Calculated properties

Q: What does PBEsol give for Cu2SiSeTe2 [Cmc21] (remark: without LO-TO splitting)?
A: The highest zone-center phonon frequency is 357 cm⁻¹.

Q: What does PBEsol give for rutile-type RuO2?
A: The resistivity times mean free path, ρλ (along c) is 11.06 10⁻¹⁶ Ω m².

Q: What does PBEsol give for ordered Sc0.25Al0.75N [P3m1] (-1% biaxial strain parallel to (0001)) (remark: without LO-TO splitting)?
A: The highest zone-center phonon frequency is 805 cm⁻¹.

Task: estimate the LDA (VWN) result for ZrPdGe2 [P4/nmm] (remark: doubtful).
Answer: density of states within about 0.2 eV of the Fermi level 0.547 states/eV per atom

Q: What does PET-MAD-S 1.6 (machine-learned potential) give for ordered Hg0.6Zn0.4Te [R3m]?
A: The volume is 32.7 Å³ per atom.

Task: estimate the r2SCAN result for Ti2Se3 [R-3c].
Answer: lattice constant a 6.396 Å, lattice constant c 17.56 Å, density 5.329 g/cm³, mean distance to the nearest neighbour 2.550 Å, shortest distance from Ti to its first shell of neighbours 2.550 Å and longest distance from Ti to its first shell of neighbours 2.804 Å

Task: estimate the HSE06 result for B31 NiSi (+2% biaxial strain parallel to (100)) (remark: doubtful).
Answer: energy relative to the unstrained cell 6.569 meV/atom

Task: estimate the SOGGA result for ordered Al2Se2.5S0.5 [P1].
Answer: hole mass (harmonic mean over directions) 1.008 m_e, highest zone-centre vibration of the computed cell 425.1 cm⁻¹ and energy of mixing from Al2Se3 and Al2S3 in the Cc structure 3.803 meV/atom

Task: estimate the HSE06 result for SnVAsO6 [P312] (remark: not the ground state).
Answer: largest spin moment on one atom 1.612 μB

Q: What does PET-OMat-S+D3(BJ) (machine-learned potential) give for KCd2AlSe4 [I-4] (P = 2 GPa)?
A: The volume is 28.4 Å³ per atom.

Q: What does SevenNet-l3i5 (machine-learned potential) give for Si9C [R3m]?
A: The volume is 18.5 Å³ per atom.

Q: What does BLYP+D3 give for BiAsTe3 [P21/m]?
A: The volume is 35.2 Å³ per atom.

Q: What does PBEsol give for Sr4PbTe5 [I4/m]?
A: The mean electronic relative permittivity is 8.040, the long-wavelength refractive index (mean over directions) is 2.836 and the birefringence (extraordinary less ordinary index) is 0.305.

Task: estimate the r2SCAN result for ScIrRhGa [F-43m].
Answer: density 11.42 g/cm³, mean distance to the nearest neighbour 2.685 Å, lattice constant a 6.201 Å and mean distance from the Rh site to its 8 nearest neighbours 2.685 Å

Q: What does WC give for Ni2GaAl [P63/mmc]?
A: The density of states within about 0.2 eV of the Fermi level is 0.453 states/eV per atom and the energy relative to the Fm-3m structure is 39.31 meV/atom.

Task: estimate the DD-r2SCANH result for HfSi3O8 [C2/m].
Answer: calculated smallest direct gap 6.509 eV

Q: What does PBEsol give for ZrCoNiZn [F-43m] (+1% uniaxial strain along [111])?
A: The lowest optical phonon at the zone centre (negative if imaginary) is 152.2 cm⁻¹.

Task: estimate the HSE12s result for LiBa2CuP2 [P-6m2].
Answer: calculated smallest direct gap 1.141 eV

Q: What does evGW@r2SCAN give for MgAg2GeS4 [I-42m]?
A: The calculated smallest direct gap is 2.509 eV.

Task: estimate the r2SCAN result for Zr4Fe2Pt2Bi3Sb [C2] (remark: doubtful).
Answer: mean electron effective mass 2.20 electron masses

Q: What does SevenNet-0 (machine-learned potential) give for YScF6 [Fm-3m]?
A: The formation energy is -4.01 eV per atom.

Task: estimate the HSE06 result for LiSnN [P63mc].
Answer: calculated band gap 1.41 eV

Task: estimate the r2SCAN result for IrAgTe4 [P2/m] (P = 1 GPa).
Answer: density of states within about 0.2 eV of the Fermi level 0.282 states/eV per atom

Q: What does r2SCAN give for K2MgSnTe4 [I-42m]?
A: The formation energy is -0.92 eV per atom.

Q: What does PBEsol give for Tl2CdPbBr6 [R3]?
A: The shear modulus (Hill average) is 5.52 GPa, the Young's modulus (Hill average) is 15.40 GPa, the elastic constant C11 is 36.48 GPa, the elastic constant C12 is 27.15 GPa and the elastic constant C13 is 20.43 GPa.

Q: What does SevenNet-l3i5 (machine-learned potential) give for Sr3InO [Pm-3m] (-2% biaxial strain parallel to (001))?
A: The lowest optical phonon at the zone centre (negative if imaginary) is 66.60 cm⁻¹.

Task: estimate the B1WC result for ZnIn2S2Se2 [C2].
Answer: calculated band gap 2.08 eV

Q: What does PET-OMat-S (machine-learned potential) give for TaNiP [P63/mmc]?
A: The shear modulus (Hill average) is 108.7 GPa, the Young's modulus (Hill average) is 282.1 GPa, the elastic constant C11 is 392.2 GPa, the elastic constant C12 is 203.8 GPa, the elastic constant C13 is 147.0 GPa and the elastic constant C33 is 329.9 GPa.

Task: estimate the HSE12 result for Ni2Te [Cmcm] (+1% biaxial strain in the (010) plane).
Answer: density of states within about 0.2 eV of the Fermi level 0.387 states/eV per atom

Task: estimate the HSE06 result for B4PAs2Sb [R3m].
Answer: calculated smallest direct gap 2.488 eV

Q: What does MACE-MPA-0 (machine-learned potential) give for Cd2HgZn2S5 [R3m]?
A: The shear modulus (Hill average) is 19.10 GPa, the Young's modulus (Hill average) is 51.31 GPa, the elastic constant C11 is 79.25 GPa, the elastic constant C12 is 42.88 GPa, the elastic constant C13 is 35.62 GPa and the elastic constant C33 is 105.5 GPa.

Q: What does LDA give for YNiBi [P63/mmc]?
A: The bulk modulus is 97 GPa.